Relaxed structures from a DFT study of these cases:
- an O vacancy with added 2 H near the interface of SiO2 on Si(001) (model 3)
- an O vacancy near the interface of SiO2 on Si(001) (model 3)

They can include metastable forms and reference structures, such as a clean host or a free molecule. Learned potentials proposed many of the starting structures, and made any amorphous part.

A periodic cell (H8O68Si133, charge +2), relaxed in r2SCAN:
209
Lattice="10.8886 0 0 0 10.8886 0 0.5359 0.1607 30.0152" pbc="T T T"
O 2.815 8.199 0.144
O 8.324 2.714 0.238
Si 4.4 4.111 0.629
Si 1.659 7.108 0.594
Si 3.935 9.321 0.62
Si 1.293 1.295 0.712
Si 9.144 9.107 0.746
Si 7.254 1.571 0.762
Si 9.44 3.786 0.817
Si 7.456 7.386 0.768
Si 2.822 5.421 1.843
Si 5.582 8.22 1.94
Si 2.838 0.044 1.966
Si 8.333 5.529 1.964
Si 0.098 8.217 1.965
Si 5.683 2.78 2.051
Si 8.305 10.856 2.093
Si 0.051 2.633 2.168
Si 4.236 1.397 3.326
Si 1.495 4.099 3.319
Si 4.226 6.773 3.257
Si 1.464 9.578 3.344
Si 6.991 4.174 3.395
Si 9.724 6.801 3.375
Si 6.847 9.578 3.406
Si 9.638 1.281 3.512
Si 2.862 8.165 4.634
Si 2.866 2.753 4.689
Si 0.174 5.447 4.738
Si 5.567 5.483 4.718
Si 8.289 8.182 4.687
Si 5.543 0.055 4.764
Si 8.303 2.752 4.757
Si 0.154 10.863 4.811
Si 1.515 1.39 6.09
Si 6.928 1.406 6.111
Si 4.219 4.11 6.075
Si 9.692 4.09 6.099
Si 1.533 6.829 6.069
Si 6.941 6.838 6.079
Si 4.186 9.531 6.061
Si 9.641 9.511 6.108
Si 8.31 5.46 7.427
Si 0.143 8.163 7.435
Si 5.574 8.202 7.436
Si 2.852 10.899 7.439
Si 0.154 2.733 7.466
Si 5.574 2.765 7.453
Si 2.877 5.473 7.454
Si 8.301 10.914 7.454
Si 4.213 1.389 8.781
Si 9.669 1.378 8.832
Si 1.518 4.097 8.815
Si 6.954 4.113 8.809
Si 4.238 6.839 8.827
Si 9.68 6.803 8.793
Si 1.485 9.54 8.802
Si 6.926 9.564 8.812
Si 8.305 8.169 10.126
Si 5.56 0.063 10.153
Si 2.888 2.739 10.174
Si 8.304 2.756 10.186
Si 11.037 5.448 10.161
Si 5.614 5.475 10.181
Si 2.855 8.204 10.178
Si 11.033 10.893 10.183
Si 1.536 1.366 11.53
Si 6.897 1.418 11.537
Si 4.258 4.106 11.539
Si 9.681 4.117 11.549
Si 1.51 6.795 11.525
Si 6.987 6.826 11.546
Si 9.642 9.513 11.498
Si 4.206 9.61 11.524
Si 11.055 2.723 12.849
Si 10.982 8.116 12.849
Si 5.599 8.244 12.807
Si 8.231 10.866 12.805
Si 2.92 5.467 12.898
Si 5.6 2.809 12.979
Si 8.345 5.473 12.959
Si 2.87 10.935 12.971
Si 9.611 1.337 14.068
Si 1.527 4.085 14.231
Si 4.299 6.91 14.198
Si 1.452 9.445 14.172
Si 6.904 9.547 14.24
Si 4.261 1.429 14.371
Si 6.989 4.168 14.382
Si 9.69 6.833 14.366
Si 10.922 10.815 15.383
Si 8.406 2.678 15.565
Si 2.85 8.172 15.563
Si 8.281 8.246 15.646
Si 3.1 3.055 15.664
Si 11.128 5.428 15.664
Si 5.776 5.798 15.668
Si 5.624 10.921 15.677
O 1.083 1 16.104
Si 10.096 3.699 16.857
Si 4.113 4.791 16.852
Si 2.049 6.367 16.853
Si 4.028 9.677 16.889
Si 9.453 9.796 16.898
Si 7.29 1.153 16.958
Si 0.731 2.007 17.306
Si 6.92 7.191 17.253
O 2.377 2.536 17.367
O 8.39 10.92 17.514
H 3.091 10.591 17.606
O 10.201 8.915 18.108
O 6.624 2.058 18.154
H 2.855 2.839 18.159
O 4.781 4.046 18.182
H 9.687 4.027 18.236
Si 5.375 8.571 18.378
O 1.276 6.993 18.451
O 11.167 1.162 18.588
Si 6.172 3.455 18.843
O 7.409 4.515 18.81
O 9.568 6.413 18.907
Si 10.61 7.636 18.987
Si 7.945 6.041 19.107
H 1.909 7.065 19.195
O 6.015 9.793 19.281
O 4.654 7.532 19.453
Si 10.863 1.191 20.188
O 5.767 3.143 20.352
O 9.274 1.109 20.517
O 11.067 8.096 20.451
O 4.659 0.774 20.735
O 0.616 2.571 20.692
O 7.744 6.3 20.703
Si 5.625 10.37 20.756
O 0.673 10.736 20.775
O 3.197 2.902 20.918
Si 4.508 7.634 21.083
Si 4.676 2.324 21.218
O 1.565 4.913 21.411
O 2.977 7.172 21.373
Si 10.917 9.401 21.438
O 6.998 10.828 21.448
O 4.831 9.166 21.511
Si 1.758 3.293 21.583
O 9.325 9.632 21.616
Si 8.565 0.179 21.667
O 5.496 6.644 21.863
Si 6.986 6.082 22.146
Si 2.317 6.023 22.331
O 6.946 4.519 22.576
O 5.152 2.52 22.743
O 0.782 9.124 22.815
O 8.79 0.88 23.085
O 1.572 2.748 23.076
O 3.491 5.231 23.097
O 7.641 6.934 23.349
O 1.351 6.67 23.43
Si 6.185 3.474 23.574
H 1.982 3.173 23.841
Si 0.628 8.008 23.987
O 9.972 7.669 24.17
O 7.207 2.524 24.37
Si 8.092 1.175 24.517
O 5.341 4.336 24.647
Si 3.92 5.096 24.655
Si 8.539 7.181 24.688
O 7.168 10.784 24.916
O 2.735 4.182 25.285
O 4.044 6.556 25.311
O 1.267 8.54 25.342
O 9.303 1.432 25.546
O 8.69 5.786 25.503
O 7.947 8.352 25.641
O 5.427 8.811 25.715
H 2.771 10.53 25.772
Si 6.87 9.537 25.924
O 0.748 2.689 26.154
Si 4.531 7.645 26.42
Si 2.109 9.403 26.436
Si 2.03 3.56 26.613
Si 10.15 2.235 26.662
O 9.345 3.607 26.991
Si 8.961 5.185 26.992
O 3.227 8.376 27.042
O 3.122 2.614 27.327
O 5.293 4.147 27.411
O 6.928 10.165 27.42
O 5.39 6.823 27.526
O 1.637 4.792 27.569
O 1.102 9.97 27.564
O 5.381 1.439 27.727
O 10.187 6.032 27.661
O 7.601 5.371 27.835
O 10.355 1.195 27.89
Si 4.574 2.811 28.01
Si 6.017 5.439 28.101
Si 6.156 0.225 28.487
Si 0.578 5.537 28.539
Si 11.025 10.771 28.588
O 9.916 9.743 29.184
O 1.374 6.734 29.279
O 5.098 10.188 29.294
H 7.704 7.308 29.351
O 7.218 0.923 29.478
O 4.422 3.104 29.597
O 10.904 4.455 29.592
H 2.345 2.39 29.724
O 5.758 5.356 29.705
O 0.955 0.339 29.901

A periodic cell (H8O68Si133, charge +2), relaxed in r2SCAN:
209
Lattice="10.8886 0 0 0 10.8886 0 0.5359 0.1607 30.0152" pbc="T T T"
O 2.815 8.197 0.144
O 8.324 2.711 0.24
Si 4.405 4.105 0.64
Si 1.66 7.105 0.596
Si 3.934 9.319 0.621
Si 1.296 1.29 0.716
Si 9.146 9.101 0.749
Si 7.256 1.567 0.77
Si 9.44 3.781 0.82
Si 7.459 7.381 0.768
Si 2.824 5.417 1.844
Si 5.583 8.217 1.937
Si 2.841 0.041 1.97
Si 8.334 5.525 1.965
Si 0.1 8.212 1.967
Si 5.686 2.774 2.06
Si 8.309 10.852 2.095
Si 0.053 2.629 2.168
Si 4.237 1.392 3.33
Si 1.496 4.095 3.318
Si 4.228 6.771 3.256
Si 1.465 9.575 3.345
Si 6.994 4.173 3.398
Si 9.725 6.797 3.376
Si 6.848 9.573 3.405
Si 9.64 1.277 3.513
Si 2.864 8.162 4.633
Si 2.866 2.75 4.69
Si 0.175 5.442 4.736
Si 5.568 5.481 4.718
Si 8.29 8.178 4.686
Si 5.544 0.05 4.765
Si 8.305 2.748 4.757
Si 0.156 10.859 4.813
Si 1.515 1.387 6.09
Si 6.929 1.403 6.108
Si 4.219 4.109 6.074
Si 9.693 4.087 6.098
Si 1.533 6.825 6.064
Si 6.94 6.836 6.079
Si 4.187 9.527 6.06
Si 9.641 9.508 6.107
Si 5.575 2.762 7.448
Si 8.311 5.457 7.424
Si 0.144 8.157 7.43
Si 5.573 8.2 7.436
Si 2.852 10.896 7.437
Si 0.155 2.731 7.465
Si 2.876 5.471 7.451
Si 8.3 10.912 7.452
Si 4.214 1.387 8.776
Si 9.668 1.375 8.828
Si 1.518 4.096 8.812
Si 6.955 4.11 8.804
Si 4.235 6.838 8.824
Si 9.681 6.8 8.789
Si 1.485 9.534 8.795
Si 6.925 9.563 8.809
Si 8.306 8.166 10.118
Si 5.559 0.063 10.15
Si 2.888 2.737 10.167
Si 8.303 2.754 10.183
Si 11.035 5.445 10.159
Si 5.614 5.473 10.172
Si 2.852 8.203 10.177
Si 11.032 10.885 10.172
Si 1.535 1.358 11.513
Si 6.897 1.416 11.535
Si 4.26 4.106 11.53
Si 9.679 4.112 11.546
Si 1.506 6.794 11.524
Si 6.986 6.824 11.533
Si 9.641 9.51 11.492
Si 4.203 9.613 11.521
Si 11.058 2.708 12.833
Si 10.975 8.115 12.849
Si 5.601 8.243 12.793
Si 8.234 10.865 12.8
Si 2.921 5.463 12.888
Si 8.338 5.474 12.949
Si 5.599 2.811 12.974
Si 2.863 10.939 12.966
Si 9.617 1.33 14.065
Si 1.529 4.066 14.203
Si 4.3 6.916 14.179
Si 1.446 9.45 14.166
Si 6.905 9.541 14.232
Si 4.25 1.443 14.367
Si 6.987 4.171 14.378
Si 9.682 6.823 14.362
Si 10.914 10.805 15.396
Si 2.832 8.145 15.537
Si 8.413 2.683 15.551
Si 11.14 5.407 15.614
Si 3.102 3.077 15.667
Si 5.749 5.79 15.661
Si 8.282 8.253 15.651
Si 5.632 10.935 15.655
O 1.089 0.984 16.108
Si 10.107 3.701 16.836
Si 3.994 9.698 16.831
Si 7.293 1.169 16.941
Si 4.065 4.838 16.869
Si 1.942 6.43 16.901
Si 9.451 9.793 16.933
Si 0.734 2.004 17.298
Si 6.927 7.162 17.256
O 2.382 2.526 17.367
O 8.369 10.926 17.517
H 3.105 10.592 17.625
O 6.607 2.08 18.127
H 2.828 2.877 18.157
H 9.701 4.031 18.215
O 4.789 4.102 18.193
O 10.163 8.936 18.152
O 1.236 7.04 18.287
Si 5.41 8.636 18.269
O 11.177 1.17 18.591
Si 6.181 3.483 18.822
O 7.434 4.525 18.8
O 9.592 6.417 18.881
Si 10.72 7.605 18.918
Si 8.005 6.042 19.107
H 3.669 7.212 19.159
O 6.02 9.711 19.329
O 4.497 7.601 19.493
Si 10.894 1.169 20.192
O 5.795 3.158 20.339
O 11.095 8.059 20.421
O 9.307 1.098 20.534
O 4.702 0.779 20.713
O 0.65 2.543 20.715
O 7.788 6.282 20.709
Si 5.661 10.381 20.774
O 0.698 10.706 20.762
O 3.227 2.901 20.908
Si 4.71 2.334 21.201
Si 4.489 7.675 21.251
Si 10.945 9.349 21.395
O 7.038 10.817 21.447
O 1.59 4.89 21.455
O 2.987 7.201 21.507
Si 1.791 3.268 21.597
O 4.855 9.198 21.567
O 9.354 9.603 21.61
Si 8.612 0.153 21.675
O 5.547 6.655 21.827
Si 7.04 6.073 22.146
Si 2.306 5.997 22.395
O 6.959 4.521 22.586
O 5.183 2.513 22.729
O 0.804 9.075 22.785
O 8.819 0.839 23.102
O 1.641 2.702 23.087
O 3.519 5.229 23.127
O 7.658 6.939 23.354
O 1.332 6.627 23.493
Si 6.208 3.46 23.576
H 2.038 3.135 23.854
Si 0.634 8.007 23.992
O 9.975 7.696 24.201
O 7.236 2.507 24.357
Si 8.11 1.153 24.523
O 5.362 4.308 24.659
Si 3.945 5.075 24.685
Si 8.547 7.184 24.704
O 7.169 10.774 24.922
O 2.753 4.164 25.301
O 4.074 6.537 25.334
O 1.293 8.569 25.326
O 8.696 5.78 25.503
O 9.31 1.413 25.56
O 7.936 8.339 25.659
O 5.421 8.81 25.727
H 2.806 10.537 25.81
Si 6.868 9.533 25.938
O 0.753 2.681 26.16
Si 4.537 7.639 26.442
Si 2.122 9.407 26.446
Si 2.034 3.55 26.626
Si 10.156 2.226 26.671
O 9.347 3.598 26.988
Si 8.965 5.177 26.993
O 3.223 8.361 27.052
O 3.122 2.603 27.343
O 5.281 4.154 27.419
O 6.929 10.165 27.429
O 1.64 4.787 27.573
O 5.399 6.829 27.552
O 1.102 9.966 27.565
O 5.39 1.444 27.729
O 10.191 6.026 27.659
O 7.603 5.36 27.831
O 10.363 1.194 27.904
Si 4.576 2.809 28.02
Si 6.021 5.436 28.114
Si 6.155 0.226 28.495
Si 0.58 5.532 28.543
Si 11.029 10.765 28.595
O 9.919 9.738 29.186
O 1.374 6.73 29.281
H 7.711 7.303 29.349
O 5.089 10.191 29.292
O 7.217 0.918 29.487
O 4.428 3.098 29.607
O 10.902 4.449 29.591
H 2.347 2.384 29.726
O 5.772 5.346 29.717
O 0.963 0.327 29.907

A periodic cell (H8O68Si133, charge +2), relaxed in r2SCAN:
209
Lattice="10.8886 0 0 0 10.8886 0 0.5359 0.1607 30.0152" pbc="T T T"
O 2.818 8.193 0.141
O 8.336 2.7 0.237
Si 4.404 4.105 0.585
Si 1.659 7.102 0.558
Si 3.942 9.316 0.585
Si 1.286 1.273 0.662
Si 7.257 1.559 0.729
Si 7.451 7.366 0.72
Si 9.136 9.093 0.692
Si 9.452 3.775 0.796
Si 2.828 5.411 1.828
Si 2.836 0.038 1.94
Si 8.326 5.519 1.943
Si 0.089 8.211 1.943
Si 5.587 8.203 1.916
Si 5.678 2.768 2.03
Si 0.072 2.617 2.147
Si 8.311 10.837 2.075
Si 4.228 6.763 3.225
Si 4.236 1.381 3.292
Si 1.5 4.089 3.292
Si 9.72 6.789 3.343
Si 1.464 9.568 3.302
Si 6.988 4.161 3.358
Si 6.85 9.56 3.376
Si 9.643 1.272 3.472
Si 2.86 8.155 4.62
Si 5.54 0.041 4.744
Si 2.867 2.736 4.675
Si 8.301 2.741 4.74
Si 0.171 5.434 4.716
Si 5.569 5.473 4.702
Si 8.289 8.164 4.678
Si 0.154 10.844 4.794
Si 4.228 4.09 6.041
Si 1.528 6.813 6.036
Si 4.186 9.517 6.035
Si 1.513 1.371 6.061
Si 6.926 1.389 6.078
Si 9.692 4.076 6.07
Si 6.94 6.819 6.059
Si 9.643 9.495 6.082
Si 5.576 2.746 7.446
Si 8.309 5.439 7.421
Si 2.878 5.455 7.426
Si 0.145 8.145 7.428
Si 5.566 8.185 7.427
Si 2.85 10.882 7.433
Si 8.295 10.9 7.436
Si 0.149 2.715 7.453
Si 4.215 1.365 8.766
Si 9.66 1.357 8.805
Si 1.532 4.075 8.774
Si 6.957 4.09 8.795
Si 4.229 6.812 8.796
Si 9.68 6.782 8.774
Si 1.485 9.523 8.784
Si 6.923 9.55 8.782
Si 11.057 5.423 10.137
Si 8.296 8.158 10.108
Si 2.886 2.722 10.165
Si 8.299 2.723 10.191
Si 5.602 5.452 10.169
Si 2.852 8.176 10.169
Si 5.561 10.923 10.157
Si 11.021 10.877 10.174
Si 1.531 1.346 11.501
Si 6.883 1.393 11.547
Si 4.261 4.077 11.526
Si 9.72 4.074 11.503
Si 1.512 6.772 11.508
Si 6.967 6.822 11.506
Si 9.631 9.494 11.482
Si 4.211 9.561 11.509
Si 8.367 5.462 12.846
Si 10.968 8.095 12.836
Si 5.588 8.204 12.848
Si 8.221 10.831 12.821
Si 11.078 2.7 12.873
Si 2.92 5.444 12.884
Si 2.863 10.902 12.93
Si 5.569 2.77 13.004
Si 9.62 1.294 14.068
Si 1.458 9.427 14.13
Si 1.561 4.086 14.228
Si 4.281 6.85 14.227
Si 7.054 4.181 14.264
Si 9.644 6.797 14.305
Si 6.889 9.526 14.28
Si 4.167 1.386 14.369
Si 10.911 10.742 15.405
Si 8.393 2.67 15.518
Si 2.822 8.147 15.537
Si 11.071 5.41 15.577
Si 5.833 5.743 15.621
Si 8.255 8.174 15.667
Si 5.578 10.916 15.698
Si 2.993 2.968 15.765
O 1.06 0.927 16.087
H 5.829 2.824 16.159
Si 4.905 3.924 16.599
Si 10.094 3.664 16.778
Si 1.719 6.583 16.899
Si 4.011 9.616 16.893
Si 9.415 9.744 16.927
Si 7.279 1.166 16.957
Si 0.796 2.025 17.259
O 2.294 2.677 17.256
Si 6.92 7.085 17.292
H 2.763 5.624 17.359
O 8.362 10.903 17.406
H 3.082 10.534 17.613
H 9.681 4.068 18.13
O 5.115 3.962 18.221
O 1.052 7.266 18.219
O 6.872 1.956 18.327
O 9.96 9.008 18.28
Si 5.374 8.519 18.404
O 11.182 1.19 18.542
Si 6.403 3.352 19.007
O 7.63 4.42 19.014
O 9.567 6.443 18.981
Si 10.605 7.698 19.004
Si 8.008 5.999 19.193
O 5.974 9.808 19.241
O 4.74 7.498 19.524
Si 10.925 1.219 20.143
O 9.338 1.161 20.503
O 5.898 3.072 20.489
O 11.036 8.128 20.495
O 0.692 2.593 20.644
Si 5.659 10.377 20.741
O 4.672 0.763 20.802
O 7.72 6.342 20.759
O 0.719 10.766 20.757
O 3.28 2.947 21.032
Si 4.545 7.643 21.14
Si 4.725 2.308 21.297
O 1.595 4.949 21.381
Si 10.957 9.444 21.44
O 7.056 10.852 21.364
O 3.016 7.258 21.48
O 4.934 9.166 21.545
Si 8.604 0.253 21.642
Si 1.793 3.331 21.559
O 9.384 9.727 21.714
O 5.489 6.634 21.965
Si 6.989 6.095 22.196
Si 2.318 6.057 22.311
O 6.984 4.535 22.655
O 5.197 2.495 22.838
O 0.83 9.164 22.828
O 8.721 1.017 23.052
O 1.508 2.811 23.059
O 3.469 5.236 23.102
O 1.333 6.665 23.43
O 7.66 6.965 23.383
Si 6.202 3.494 23.636
H 1.972 3.21 23.801
Si 0.661 8.03 23.965
O 10.002 7.725 24.212
Si 8.082 1.214 24.512
O 7.203 2.573 24.509
Si 3.913 5.124 24.638
O 5.341 4.386 24.68
Si 8.574 7.208 24.692
O 7.187 10.792 24.903
O 2.747 4.198 25.296
O 4.016 6.579 25.322
O 1.318 8.537 25.338
O 9.313 1.408 25.545
O 8.723 5.799 25.502
O 7.97 8.353 25.678
O 5.446 8.818 25.701
H 2.784 10.566 25.776
Si 6.892 9.542 25.896
O 0.755 2.678 26.144
Si 4.54 7.663 26.404
Si 2.136 9.417 26.415
Si 10.157 2.229 26.637
Si 2.034 3.554 26.586
O 9.363 3.604 26.994
Si 8.968 5.18 26.971
O 3.265 8.42 27.061
O 3.114 2.601 27.32
O 5.289 4.144 27.409
O 6.939 10.166 27.405
O 5.396 6.83 27.519
O 1.638 4.769 27.573
O 1.122 9.971 27.561
O 5.382 1.441 27.719
O 10.178 6.028 27.682
O 7.606 5.355 27.824
O 10.366 1.205 27.893
Si 4.566 2.808 27.983
Si 6.021 5.442 28.068
Si 6.161 0.221 28.45
Si 0.582 5.527 28.517
Si 11.025 10.765 28.553
O 9.907 9.731 29.144
O 1.38 6.73 29.257
H 7.694 7.287 29.306
O 5.105 10.19 29.278
O 7.22 0.913 29.461
O 4.406 3.096 29.582
O 10.93 4.461 29.604
H 2.331 2.347 29.654
O 5.764 5.355 29.686
O 0.922 0.305 29.91

A periodic cell (H8O68Si133, charge +2), relaxed in HSE06:
209
Lattice="10.8886 0 0 0 10.8886 0 0.5359 0.1607 30.0152" pbc="T T T"
O 2.825 8.181 0.176
O 8.321 2.705 0.269
Si 4.411 4.112 0.632
Si 1.671 7.091 0.617
Si 3.943 9.303 0.637
Si 1.297 1.27 0.721
Si 7.254 1.558 0.78
Si 9.44 3.769 0.842
Si 7.467 7.373 0.788
Si 9.154 9.097 0.756
Si 2.835 5.41 1.86
Si 2.834 0.018 1.978
Si 8.331 5.512 1.982
Si 0.1 8.199 1.976
Si 5.588 8.202 1.953
Si 5.677 2.766 2.058
Si 8.306 10.84 2.103
Si 0.054 2.608 2.176
Si 4.229 1.379 3.327
Si 1.495 4.081 3.319
Si 4.23 6.759 3.27
Si 6.984 4.159 3.401
Si 9.721 6.785 3.381
Si 1.461 9.559 3.353
Si 6.846 9.562 3.41
Si 9.637 1.263 3.52
Si 2.858 8.146 4.636
Si 2.855 2.729 4.686
Si 0.168 5.425 4.732
Si 5.562 5.464 4.724
Si 8.283 8.162 4.684
Si 5.534 0.037 4.76
Si 8.295 2.734 4.754
Si 0.149 10.843 4.815
Si 1.503 1.374 6.091
Si 6.916 1.389 6.1
Si 4.205 4.086 6.062
Si 9.681 4.074 6.091
Si 1.522 6.808 6.057
Si 6.933 6.822 6.078
Si 4.177 9.513 6.057
Si 9.631 9.492 6.099
Si 5.554 2.741 7.434
Si 2.859 5.446 7.431
Si 8.298 5.44 7.419
Si 11.017 8.139 7.416
Si 5.56 8.183 7.429
Si 2.839 10.876 7.432
Si 8.285 10.894 7.434
Si 0.134 2.716 7.459
Si 4.201 1.366 8.769
Si 9.64 1.358 8.813
Si 1.499 4.085 8.798
Si 6.926 4.092 8.783
Si 4.216 6.806 8.798
Si 9.665 6.79 8.778
Si 1.468 9.511 8.78
Si 6.915 9.551 8.795
Si 2.866 2.719 10.143
Si 11.02 5.439 10.144
Si 2.834 8.161 10.144
Si 8.287 8.153 10.105
Si 5.551 10.932 10.141
Si 11.006 10.864 10.145
Si 8.254 2.726 10.158
Si 5.586 5.448 10.155
Si 1.505 1.34 11.474
Si 6.861 1.405 11.549
Si 4.232 4.078 11.513
Si 9.628 4.103 11.482
Si 1.495 6.78 11.522
Si 6.949 6.815 11.506
Si 9.616 9.504 11.476
Si 4.2 9.551 11.469
Si 10.995 2.702 12.752
Si 10.959 8.118 12.829
Si 5.583 8.217 12.801
Si 8.206 10.845 12.799
Si 2.9 5.428 12.878
Si 8.295 5.456 12.893
Si 2.86 10.882 12.868
Si 5.53 2.784 12.991
Si 9.591 1.34 14.036
Si 1.481 4.015 14.124
Si 1.447 9.468 14.132
Si 4.288 6.862 14.183
Si 6.892 9.524 14.245
Si 4.209 1.307 14.325
Si 6.954 4.168 14.341
Si 9.633 6.823 14.288
Si 10.969 10.892 15.362
Si 8.359 2.676 15.514
Si 11.022 5.328 15.504
Si 2.881 8.2 15.496
Si 2.545 2.464 15.566
Si 8.321 8.268 15.638
Si 5.844 5.858 15.661
Si 5.595 10.88 15.69
H 3.904 3.654 15.761
O 1.146 1.224 15.992
Si 1.591 6.68 16.704
Si 10.002 3.712 16.828
Si 4.336 4.647 16.83
Si 7.276 1.16 16.931
Si 4.008 9.642 16.921
Si 9.493 9.847 16.9
H 2.995 5.459 17.13
O 2.294 2.801 17.211
Si 6.963 7.229 17.279
Si 0.769 2.183 17.361
O 8.396 10.95 17.427
H 3.044 10.578 17.566
O 4.94 3.917 18.112
O 1.057 7.155 18.141
O 6.769 2.03 18.21
H 9.589 4.167 18.159
O 10.084 9.019 18.18
Si 5.383 8.568 18.421
O 0.351 1.195 18.541
Si 6.288 3.41 18.895
O 7.462 4.529 18.858
O 9.544 6.484 18.944
Si 10.627 7.694 18.951
Si 7.966 6.066 19.159
O 5.99 9.848 19.245
O 4.779 7.516 19.525
Si 10.95 1.224 20.162
O 5.816 3.142 20.382
O 11.108 8.14 20.41
O 9.366 1.165 20.51
O 0.703 2.614 20.625
O 7.74 6.309 20.744
Si 5.674 10.406 20.748
O 0.747 10.767 20.739
O 4.693 0.792 20.766
O 3.258 2.941 21.028
Si 4.577 7.659 21.15
Si 4.72 2.334 21.261
O 1.615 4.962 21.401
Si 10.98 9.43 21.396
O 7.077 10.872 21.356
O 3.057 7.242 21.473
O 4.936 9.195 21.531
Si 8.63 0.229 21.639
Si 1.789 3.347 21.579
O 9.396 9.693 21.601
O 5.545 6.678 21.966
Si 7.03 6.099 22.206
Si 2.351 6.065 22.338
O 6.984 4.54 22.64
O 5.237 2.503 22.773
O 0.82 9.151 22.786
O 8.778 0.921 23.071
O 1.485 2.807 23.057
O 3.491 5.238 23.123
O 1.36 6.695 23.428
O 7.734 6.948 23.377
Si 6.221 3.481 23.619
H 1.896 3.202 23.832
Si 0.681 8.056 23.972
O 10.032 7.741 24.239
O 7.239 2.541 24.432
Si 8.114 1.183 24.521
O 5.339 4.326 24.67
Si 3.926 5.098 24.669
Si 8.607 7.212 24.722
O 7.2 10.788 24.93
O 2.738 4.197 25.31
O 4.068 6.552 25.333
O 1.367 8.613 25.295
O 9.339 1.423 25.535
O 8.756 5.812 25.529
O 7.977 8.364 25.671
O 5.46 8.802 25.729
Si 6.895 9.543 25.936
H 2.837 10.589 25.865
O 0.771 2.677 26.166
Si 4.557 7.641 26.432
Si 2.158 9.428 26.449
Si 2.044 3.556 26.625
Si 10.172 2.223 26.658
O 9.371 3.599 26.99
Si 8.989 5.178 27.004
O 3.261 8.383 27.053
O 3.138 2.614 27.336
O 5.32 4.132 27.431
O 6.929 10.173 27.431
O 5.406 6.811 27.541
O 1.638 4.764 27.603
O 1.109 9.945 27.568
O 10.2 6.014 27.708
O 5.379 1.432 27.766
O 7.619 5.359 27.831
O 10.368 1.175 27.882
Si 4.583 2.81 28.025
Si 6.038 5.429 28.108
Si 6.159 0.216 28.507
Si 0.591 5.512 28.572
Si 11.036 10.755 28.583
O 9.931 9.733 29.199
O 1.393 6.703 29.312
O 5.114 10.175 29.324
H 7.718 7.286 29.374
O 7.219 0.91 29.503
O 4.411 3.117 29.608
O 10.916 4.443 29.634
O 5.781 5.345 29.713
H 2.38 2.368 29.756
O 0.964 0.33 29.894
